Formula & Symmetry & Theory & Result \\
\hline
LiCaBi & P$\bar{6}$2m & r2SCAN+rVV10 shifted to the HSE06 gap & static refractive index n(0) 3.22; high-frequency dielectric constant ε$_{∞}$ 10.4; refractive index at a wavelength of 589 nm 4.27; Δn(λ → ∞) 0.026; optical anisotropy Δn (589 nm) 0.446; direct absorption edge (α = 1 μm⁻¹) 1.33 eV \\
C$_{2}$H$_{6}$N$_{6}$O$_{2}$ & Cc & r2SCAN+rVV10 shifted to the HSE06 gap & static refractive index n(0) 1.78; high-frequency dielectric constant ε$_{∞}$ 3.18; refractive index at a wavelength of 589 nm 1.84; Δn(λ → ∞) 0.493; optical anisotropy Δn (589 nm) 0.569; Abbe number (ν$_{d}$) 17 \\
Li$_{3}$CuNi$_{2}$O$_{6}$ & C2/m & r2SCAN+U shifted to the HSE06 gap & static refractive index n(0) 2.47; high-frequency dielectric constant ε$_{∞}$ 6.10; refractive index at a wavelength of 589 nm 2.83; Δn(λ → ∞) 0.359; optical anisotropy Δn (589 nm) 0.411; direct absorption edge (α = 1 μm⁻¹) 2.35 eV \\
Nd3N2SeBr & Pnma & r2SCAN+rVV10 shifted to the HSE06 gap & static refractive index n(0) 2.47; high-frequency dielectric constant ε$_{∞}$ 6.11; refractive index at a wavelength of 589 nm 2.66; Δn(λ → ∞) 0.048; optical anisotropy Δn (589 nm) 0.060; direct absorption edge (α = 1 μm⁻¹) 1.85 eV \\
C$_{12}$H$_{16}$Cl$_{4}$N$_{2}$Pd & C2/m & r2SCAN+rVV10 shifted to the HSE06 gap & static refractive index n(0) 1.76; high-frequency dielectric constant ε$_{∞}$ 3.10; refractive index at a wavelength of 589 nm 1.80; Δn(λ → ∞) 0.301; optical anisotropy Δn (589 nm) 0.333; Abbe number (ν$_{d}$) 26 \\
Cs2Ag2ZrS4 & P42/mcm & r2SCAN+rVV10 shifted to the HSE06 gap & static refractive index n(0) 2.19; high-frequency dielectric constant ε$_{∞}$ 4.80; refractive index at a wavelength of 589 nm 2.30; Δn(λ → ∞) 0.073; optical anisotropy Δn (589 nm) 0.086; Abbe number (ν$_{d}$) 15 \\
Cu$_{3}$(SeO$_{3}$)$_{2}$Cl$_{2}$ & C2/m & r2SCAN+rVV10 shifted to the HSE06 gap & static refractive index n(0) 2.01; high-frequency dielectric constant ε$_{∞}$ 4.06; refractive index at a wavelength of 589 nm 2.10; Δn(λ → ∞) 0.320; optical anisotropy Δn (589 nm) 0.398; Abbe number (ν$_{d}$) 15 \\
Gd(SeO3)Br & Pnma & r2SCAN shifted to the HSE06 gap & static refractive index n(0) 1.83; high-frequency dielectric constant ε$_{∞}$ 3.35; refractive index at a wavelength of 589 nm 1.86; Δn(λ → ∞) 0.089; optical anisotropy Δn (589 nm) 0.096; Abbe number (ν$_{d}$) 39 \\
Ba$_{11}$W$_{4}$O$_{23}$ & P1 & r2SCAN shifted to the HSE06 gap & static refractive index n(0) 2.00; high-frequency dielectric constant ε$_{∞}$ 4.00; refractive index at a wavelength of 589 nm 2.05; Δn(λ → ∞) 0.025; optical anisotropy Δn (589 nm) 0.028; Abbe number (ν$_{d}$) 29 \\
(C6H8N4)Cl2 & C2/m & r2SCAN+rVV10 shifted to the HSE06 gap & static refractive index n(0) 1.79; high-frequency dielectric constant ε$_{∞}$ 3.21; refractive index at a wavelength of 589 nm 1.86; Δn(λ → ∞) 0.498; optical anisotropy Δn (589 nm) 0.620; Abbe number (ν$_{d}$) 13 \\
AlPSe$_{4}$ & P222 & r2SCAN+rVV10 shifted to the HSE06 gap & static refractive index n(0) 2.31; high-frequency dielectric constant ε$_{∞}$ 5.35; refractive index at a wavelength of 589 nm 2.45; Δn(λ → ∞) 0.124; optical anisotropy Δn (589 nm) 0.124; direct absorption edge (α = 1 μm⁻¹) 2.74 eV \\
CsBeMnS$_{3}$ & Cmcm & r2SCAN shifted to the HSE06 gap & static refractive index n(0) 2.39; high-frequency dielectric constant ε$_{∞}$ 5.69; refractive index at a wavelength of 589 nm 2.83; Δn(λ → ∞) 0.342; optical anisotropy Δn (589 nm) 1.053; direct absorption edge (α = 1 μm⁻¹) 2.18 eV \\
LiCuMg2O4 & C2/c & r2SCAN shifted to the HSE06 gap & static refractive index n(0) 2.19; high-frequency dielectric constant ε$_{∞}$ 4.81; refractive index at a wavelength of 589 nm 2.45; Δn(λ → ∞) 0.562; optical anisotropy Δn (589 nm) 0.711; direct absorption edge (α = 1 μm⁻¹) 2.43 eV \\
KGdZnS$_{3}$ & Cmcm & r2SCAN+rVV10 shifted to the HSE06 gap & static refractive index n(0) 2.20; high-frequency dielectric constant ε$_{∞}$ 4.84; refractive index at a wavelength of 589 nm 2.30; Δn(λ → ∞) 0.113; optical anisotropy Δn (589 nm) 0.136; Abbe number (ν$_{d}$) 17 \\
Ca$_{2}$SbF & Cmce & r2SCAN+rVV10 shifted to the HSE06 gap & static refractive index n(0) 2.68; high-frequency dielectric constant ε$_{∞}$ 7.17; refractive index at a wavelength of 589 nm 3.20; Δn(λ → ∞) 0.331; optical anisotropy Δn (589 nm) 0.649; direct absorption edge (α = 1 μm⁻¹) 1.85 eV \\
InGaAlSb$_{3}$ & Imm2 & r2SCAN+rVV10 shifted to the HSE06 gap & static refractive index n(0) 3.50; high-frequency dielectric constant ε$_{∞}$ 12.3; refractive index at a wavelength of 589 nm 4.43; Δn(λ → ∞) 0.007; optical anisotropy Δn (589 nm) 0.460; direct absorption edge (α = 1 μm⁻¹) 1.07 eV \\